{"compound": "Ni at the Σ27 (115)[1-10] symmetric tilt grain boundary in fcc Cu", "system": "substituting for Cu 1.4 Å from the boundary plane, one solute atom per 1.00 nm²", "method": "r²SCAN", "remark": "this method missed its lab check", "segregation energy from substitutional solution in bulk copper (negative when the solute is bound) [eV]": 0.02}
{"compound": "Hf at the Cu(111)/TaN(0001) coincidence interface with N-terminated WC-type TaN", "system": "1 solute per 0.66 nm², 4:3 surface unit cell match, twist angle 30°, TaN strain -0.6% and -0.6%", "method": "PBEsol", "remark": "not checked against measurements; an idealized interface, with no sites tried inside the TaN; may depend strongly on the coverage; the two sides sheared, so it depends on the coverage", "segregation energy at the preferred site with respect to the substitutional position in bulk Cu (negative = exothermic) [eV]": -2.96}